Simulation summary

HSE06 run on o-HfO2 [Pca21, #29], complex formed by silicon on the hafnium site and silicon on the hafnium site, charge +1, spin 1/2, about C1 symmetry, nucleus: Si with 4 O at 1.64 to 1.67 Å, part of the defect, 2.84 Å from the atom with the most spin (remark: a lower, rearranged state exists; the electron may be partly the host's own) finished: spin-up minus spin-down electron count in the atom's Voronoi cell = -0.004 electrons, PAW-sphere p spin population of the atom = -0.001 electrons, d-projected spin magnetization within the atom's PAW sphere = -0.001 electrons
HSE06 on r²SCAN+rVV10 geometries run on Si-doped tetragonal Hf0.25Zr0.75O2 (P42/nmc) with 6.25% of the cation sites substituted, σ = 0, single SQS configuration, Zr23Hf7Si2O64 (remark: not checked against measurements) finished: calculated Eg (counting any defect levels) = 5.78 eV
harmonic transition-state theory on optB88-vdW//rev-vdW-DF2 run on the reaction Ir(EtCp)(cod)* → Ir(cyclo[CCH2CH2CHCHCH2CH2CH])(EtCp)* + H* on Ir(211) precovered with 7.7 CO per nm², 1.82 nm² cell, cod: 1,5-cyclooctadiene (remark: the same calculation in rev-vdW-DF2 missed its lab check on clean surfaces' barriers; the barrier may be too high, as the path starts above the reactants' lowest state; any barrier to entering the layer is left out; may be too fast, as any rise to the separated fragments isn't counted) finished: log10 of the reactive uptake coefficient at 300 °C, excluding site blocking by the layer = -3.5
HSE06+D3(BJ)//r²SCAN+rVV10 run on a 6-atom Mn cluster on Si(111), with one CH3 on each top Si atom, lowest form found, unreacted with the surface (remark: the same calculation in r2SCAN+rVV10 missed its lab check; may include a change of the surface itself; another search's cluster is lower in this method; rests on an intact structure that is metastable against reacting with the surface; its magnetic state differs between methods) finished: Eb/n relative to isolated gas-phase atoms (positive = bound) = 0.97 eV